ErOF [Pnma] by r2SCAN's harmonic phonons (remark: 4f levels left out) -> zero-point renormalization of the band gap at fixed lattice parameters (r2SCAN phonons) -492 meV, vibrational correction to E$_{g}$ at 300 K and fixed lattice constants from r2SCAN lattice dynamics -637 meV
monticellite (CaMgSiO4) [Pnma] by r2SCAN's harmonic phonons -> zero-point renormalization of the band gap at fixed lattice parameters (r2SCAN phonons) -665 meV, vibrational correction to E$_{g}$ at 300 K and fixed lattice constants from r2SCAN lattice dynamics -785 meV